DFT results

Calculations on In3GaSe2S2 (No. 6) with r2SCAN+D3(BJ) yield a formation enthalpy of -0.69 eV per atom.
Calculations on Rh4Co (R-3m) with PBEsol (remark: without LO-TO splitting) yield a highest Γ-point phonon frequency of 274 1/cm.
Calculations on Ti2MoGe6 (No. 21) with rMS-RPBEl (remark: doubtful: it includes the strain energy of another functional's geometry) yield a formation enthalpy of -0.41 eV per atom.
Calculations on TiNiAl2(110) (No. 123) (6.0 Å film) with LDA yield a mean density of states in a window of roughly ±0.2 eV centred on EF of 0.971 states/eV per atom.